Within DFT-HSE06, Mg4VO5 [P-3m1] (temperature: 300) (remark: without scattering by spins) is found to have a phonon thermal conductivity in the direction of highest conductivity at 300 K from HSE06 Boltzmann transport calculations of 24.76 W/(m K), an average isotopically pure lattice thermal conductivity at 300 K (BTE, HSE06) of 24.16 W/(m K), a lattice thermal conductivity κ_a at 300 K (Boltzmann transport, HSE06 hybrid functional) of 24.76 W/(m K), a κ_ph,b (300 K, HSE06 BTE) of 24.76 W/(m K) and a c-axis lattice thermal conductivity at 300 K from the Boltzmann transport equation with HSE06 of 17.18 W/(m K).